crystal & symmetry & method & magnetization M [μB/atom] \\
\hline
Ba$_{6}$Hf$_{5}$S$_{16}$ & I4/mmm & r2SCAN+rVV10 & 0.0 \\
Br$_{4}$CaNa$_{2}$ & Fd$\bar{3}$m & PBE & 0.0 \\
CsCl-type BrRb & - & r2SCAN+rVV10 & 0.0 \\
I$_{2}$MnNi$_{2}$ & P$\bar{3}$m1 & r2SCAN+rVV10 & 0.0 \\
ClF5 & I4 & r2SCAN+rVV10 & 0.0 \\
BrCl$_{2}$P & Pnma & PBE+D3 & 0.0 \\
CrFe$_{3}$O$_{6}$ & R$\bar{3}$ & r2SCAN & 0.2 \\
LiOH·4H$_{2}$O & Cm & r2SCAN+D4 & 0.0 \\
LaNi$_{2}$P$_{2}$ & I4/mmm & PBE & 0.0 \\
KLaSe$_{4}$Si & P2$_{1}$ & r2SCAN+rVV10 & 0.0 \\
AsIrP & P2$_{1}$/c & r2SCAN & 0.0 \\
CrF$_{4}$K$_{2}$ & I4/mmm & r2SCAN & 0.6 \\
ClH$_{2}$LuO$_{2}$ & P2$_{1}$/m & r2SCAN+D4 & 0.0 \\
B$_{4}$Ir$_{5}$Th$_{2}$ & Fmmm & r2SCAN & 0.0 \\
SrHgPb & P63mc & PBE & 0.0 \\
Co$_{3}$GeSi$_{2}$ & Pnma & r2SCAN & 0.0 \\